According to PBEsol on HSE06 geometries, a Ge atom occupying an Al lattice site neighboring a S atom occupying a N lattice site (Ge_Al–S_N) in aluminium nitride (charge -1, spin 1/2, about Cs symmetry, nucleus: N with 4 Al at 1.81 to 2.03 Å, 2.57 Å from the atom with the most spin) has an a_iso(¹⁴N) of 5.97 MHz, a ¹⁴N anisotropic hyperfine constant b (A∥ = a + 2b) of 1.32 MHz, a ¹⁴N NQCC of -0.83 MHz and a local spin population from Voronoi analysis of 0.027 electrons.